Calculated properties

We ran r2SCAN + Boltzmann transport with a constant mean free path on inverse perovskite Ti₃InC (structure optimized with r2SCAN) (remark: not checked against measurements) and found that its three-axis-averaged transverse orbital Δρ/ρ(0) at Bℓ = 100 T nm (ℓ the mean free path) is 0.23 %, its three-axis-averaged transverse orbital Δρ/ρ(0) at Bℓ = 1000 T nm (ℓ the mean free path) is 16 %, its relative resistivity change from orbital motion in a longitudinal magnetic field, averaged over three axes at Bℓ = 100 T nm is 0.020 % and its relative resistivity change from orbital motion in a longitudinal magnetic field, averaged over three axes at Bℓ = 1000 T nm is 0.81 %.
When MoF₂_ads + H_ads → MoF_ads + HF_ads on the Si termination of hexagonal MoSi₂(101̄1) is calculated with rev-vdW-DF2 (remark: this method puts whole depositions too far uphill), the surface reaction energy ΔE, each adsorbate in its own cell is 0.91 eV.
We ran r2SCAN+rVV10 on carbon substituting for molybdenum in 3R-molybdenum disulfide and found that its Bader charge of the C atom in charge state 0 is -0.28 e, its Bader charge of the C atom in charge state -1 is -0.27 e and its Bader charge of the C atom in charge state -2 is -0.27 e.
When atomic O adsorbed on Si-terminated C54-TiSi2(111) is calculated with r2SCAN+rVV10//rev-vdW-DF2 (remark: the same calculation in rev-vdW-DF2 missed its lab check), the E_form using H₂O gas and H₂ gas as references is -1.12 eV.
When vanadium substituting for aluminum in α-alumina is calculated with DD-RSH-CAM, the shortest V–O bond length, q = -1 is 2.02 Å and the displacement of V from the lattice site in charge state -1 is 0.01 Å.
We ran r2SCAN meta-GGA on an O atom (bonded to 3 In and 1 Zn; 2.86 Å from the defect) at interstitial H (charge -1; as a hydroxyl; nearest metals Zn at 2.4 Å, Ga at 2.4 Å, Zn at 2.7 Å, In at 3.1 Å and In at 3.3 Å) in a-InGaZnO₄ (remark: not checked against measurements; a learned potential made the glass; metals trap two of the electrons, and in HSE06 such forms are almost never as stable as charge +1; includes a lasting rearrangement of the glass; without the cell's charged background, about 0.2 eV higher per unit of positive charge; with the core hole its sign may differ) and found that its initial-state oxygen 1s core-electron binding energy minus its mean value in the film without defects is 0.25 eV and its initial-state O 1s core-level shift (CLS) from the same atom's binding energy in the pristine structure is -0.02 eV.
When gaseous GeH2(OH)⁺ (singlet, cation of: dihydrido(hydroxo)germanium) is calculated with ωB97X-D3(BJ), the Hirshfeld charge on Ge is 0.87 e, the Hirshfeld charge on each terminal H atom bonded to the central Ge is 0.06 e and the Hirshfeld charge on the OH ligand is 0.01 e.
We ran PBE0-D3(BJ)//ωB97X-D3(BJ) on the gas-phase DEA channel Si(SiH₃)F + e⁻ → SiF⁻ + SiH₃ (remark: not checked against measurements) and found that its thermochemical threshold Eth(0 K) is 1.39 eV.